## bare Ru(0001) versus amorphous SiO2 with 4.1 OH per nm², initial uptake of tricarbonyl(trimethylenemethane)ruthenium after the inhibitor pentanenitrile (100 Pa; a layer with a one-molecule gap in each cell wherever it stays), precursor at 10 Pa
transition-state theory on optB88-vdW//r2SCAN+rVV10 (no better than guessing on published processes) results
remark: r2SCAN+rVV10 missed its lab check on sticking probabilities; first steps on ideal surfaces, not a film's selectivity; one patch of a glass that a learned potential made; the limits are for a further step that takes 1 s or no time; the reference surface relaxed to a lower form; the slab has a lower form; this approach missed its lab check on selectivity; uptake on Ru(0001) may be too high
lower bound on log10 of the ratio of uptake rates, Ru(0001) to SiO₂, at 350 °C: 4.8
upper limit of the common logarithm of the uptake rate on Ru(0001) divided by that on SiO₂, 350 °C: 8.7